Simulation summary

DFT-r2SCAN run on perovskite H3LiNi finished: magnetic moment per atom = 0.00 μB per atom
DFT-r2SCAN run on Ca9N2Sb2Si (space group P-3m1) finished: magnetic moment per atom = 0.00 μB per atom
DFT-r2SCAN run on Ba2GaSe3 (space group C2) finished: magnetic moment per atom = 0.00 μB per atom
HSE06+D3 run on Bi2HfNiO6 (space group P21/c) finished: magnetic moment per atom = 0.00 μB per atom
DFT-r2SCAN run on B1 barium telluride finished: magnetic moment per atom = 0.00 μB per atom
r2SCAN+rVV10 run on GeS6W2 (space group C2) finished: magnetic moment per atom = 0.00 μB per atom
r2SCAN+rVV10 run on CsAu3Sn (space group Pm-3m) finished: magnetic moment per atom = 0.00 μB per atom
r2SCAN+rVV10 run on CuCo(SCN)4 (space group P2/m) (remark: the magnetic order is undecided) finished: magnetic moment per atom = 0.14 μB per atom